1. IrB [P4/nmm, #129]: BEEF-vdW resistivity times mean free path, ρλ (in the basal plane) 8.925 10⁻¹⁶ Ω m², resistivity times mean free path, ρλ (along c) 24.19 10⁻¹⁶ Ω m²
2. RuTaBaAs₂ [I-4m2, #119]: DFT-PBEsol resistivity times mean free path, ρλ (in the basal plane) 14.12 10⁻¹⁶ Ω m², resistivity times mean free path, ρλ (along c) 70.08 10⁻¹⁶ Ω m², Poisson's ratio (Hill average) 0.371, longitudinal speed of sound in a polycrystal 3.736 km/s, transverse speed of sound in a polycrystal 1.693 km/s, elastic Debye temperature 204.0 K
3. MoZrHfN₂ [R3m, #160]: DFT-PBEsol resistivity times mean free path, ρλ (in the basal plane) 12.76 10⁻¹⁶ Ω m², resistivity times mean free path, ρλ (along c) 9.920 10⁻¹⁶ Ω m², Poisson's ratio (Hill average) 0.307, longitudinal speed of sound in a polycrystal 6.236 km/s, transverse speed of sound in a polycrystal 3.288 km/s, elastic Debye temperature 468.0 K
4. TiPd2Zn [P4/mmm]: DFT-PBEsol resistivity times mean free path, ρλ (in the basal plane) 8.422 10⁻¹⁶ Ω m², resistivity times mean free path, ρλ (along c) 21.23 10⁻¹⁶ Ω m²
5. face-centered cubic Pt, +3% axial strain in the [111] direction: DFT-PBEsol resistivity times mean free path, ρλ (in the basal plane) 3.409 10⁻¹⁶ Ω m², resistivity times mean free path, ρλ (along c) 3.944 10⁻¹⁶ Ω m², energy relative to the unstrained cell 8.473 meV/atom, uniaxial stress, positive in tension 6.239 GPa
6. ZrAs [P6₃mc, #186]: DFT-PBEsol resistivity times mean free path, ρλ (in the basal plane) 10.39 10⁻¹⁶ Ω m², resistivity times mean free path, ρλ (along c) 10.71 10⁻¹⁶ Ω m², energy relative to the P63/mmc structure 882.0 meV/atom
7. Zn₄HfY [P4/mmm, #123]: DFT-PBEsol resistivity times mean free path, ρλ (in the basal plane) 9.529 10⁻¹⁶ Ω m², resistivity times mean free path, ρλ (along c) 15.49 10⁻¹⁶ Ω m², Poisson's ratio (Hill average) 0.283, longitudinal speed of sound in a polycrystal 4.212 km/s, transverse speed of sound in a polycrystal 2.315 km/s, elastic Debye temperature 297.4 K
8. PdCuGa2 [P4/mmm]: DFT (r2SCAN) resistivity times mean free path, ρλ (in the basal plane) 10.57 10⁻¹⁶ Ω m², resistivity times mean free path, ρλ (along c) 10.55 10⁻¹⁶ Ω m²
9. Ti3Zn2Al [P4/mmm]: DFT-PBEsol resistivity times mean free path, ρλ (in the basal plane) 7.948 10⁻¹⁶ Ω m², resistivity times mean free path, ρλ (along c) 20.91 10⁻¹⁶ Ω m², Poisson's ratio (Hill average) 0.300, longitudinal speed of sound in a polycrystal 5.962 km/s, transverse speed of sound in a polycrystal 3.186 km/s, elastic Debye temperature 428.5 K
10. HfTiCN [R3m]: DFT (r2SCAN) resistivity times mean free path, ρλ (in the basal plane) 9.710 10⁻¹⁶ Ω m², resistivity times mean free path, ρλ (along c) 9.694 10⁻¹⁶ Ω m²
11. PdTaTiHf [P4mm, #99]: DFT-PBEsol resistivity times mean free path, ρλ (in the basal plane) 7.202 10⁻¹⁶ Ω m², Poisson's ratio (Hill average) 0.376
12. Lu₂N [P-3m1, #164], at the lattice parameters of Y₂N: DFT (r2SCAN) resistivity times mean free path, ρλ (in the basal plane) 14.18 10⁻¹⁶ Ω m², resistivity times mean free path, ρλ (along c) 17.25 10⁻¹⁶ Ω m²